First-principles data

* NaAlSe₂ (I4/mcm, No. 140): r²SCAN+rVV10 formation energy -1.20 eV per atom
* TiTaOs₂ (Fm3̄m, No. 225): DFT-PBE density 16.29 g/cm³, energy above competing phases 2 meV/atom, cohesive energy 8.04 eV/atom, states at Fermi level 0.81 per eV per atom
* Sr₂Pb (P6₃/mmc, No. 194): DFT-r2SCAN (remark: only rough, in a semimetal) ratio of the second-greatest to the greatest of the three principal plasma energies 0.96
* NaGaOSe (P6₃/m, No. 176): r²SCAN+rVV10 density 3.01 g/cm³, energy above competing phases 30 meV/atom, cohesive energy 3.96 eV/atom